Q: What does r²SCAN+rVV10 give for the short-circuited Ru(0001)/Pca2_1-HfO2(111)/Ru(0001) heterostructure (6 cation planes thick, hcp Ru strained to fit the film, abrupt single-domain model, polarization counted from cubic fluorite, with 1/2 O added for each outermost cation at its top interface, polarized toward the top interface, planes counted from the interface that the polarization points away from) (remark: not checked against measurements)?
A: The avg. cation Bader charge, cation plane no. 1 is 2.57 e, the avg. cation Bader charge, cation plane no. 2 is 2.66 e, the avg. cation Bader charge, cation plane no. 3 is 2.66 e, the avg. cation Bader charge, cation plane no. 4 is 2.66 e, the avg. cation Bader charge, cation plane no. 5 is 2.66 e and the avg. cation Bader charge, cation plane no. 6 is 2.61 e.

Task: estimate the r²SCAN result for an In atom (bonded to 6 O; 3.20 Å from the defect) at an O vacancy (charge +2; the missing O was bonded to 3 In; nearest metals In at 2.3 Å, In at 2.4 Å, In at 2.4 Å, In at 3.2 Å and In at 3.5 Å) in a-InZnO (In:Zn = 5:1) (remark: such values missed their lab check, which had only other elements; a learned potential made the glass).
Answer: indium-115 quadrupolar coupling C_Q -109 MHz and quadrupole asymmetry parameter η 0.39

Task: estimate the r²SCAN+rVV10 result for pyridine adsorbed on bare Si(111), with adatoms and rest atoms (2×2) (molecular adsorption, coverage 0.65 nm⁻²).
Answer: vacuum-level change caused by the adsorbate -0.37 eV

Task: estimate the rev-vdW-DF2 result for MoBr adsorbed on Si-terminated hexagonal MoSi2(10-11) (remark: this method missed its lab check).
Answer: E_form (ref. Mo(s), HBr(g), H2(g)) -1.11 eV